DFT results

KO3Cl phase II (R3m), (11-20) surface, 8.6 Å film; r2SCAN; surface formation energy: 0.18 J/m2
wurtzite GaP (P6_3mc, hexagonal), (11-20) surface plane, 7.6 Å film; LDA; surface formation energy: 0.89 J/m2 [expt.: GaP (F-43m): surface energy = 2 J/m² (single crystal, (111) face, indentation bend fracture)]
rhombohedral NbNaO3 (R3c, rhombohedral), (11-20) surface plane, 10.8 Å film; PBE (remark: doubtful: it includes the strain energy of another functional's geometry); surface formation energy: 0.78 J/m2
NiFe (P-6m2, hexagonal), (11-20) surface plane, 8.8 Å film; PBE; surface formation energy: 2.18 J/m2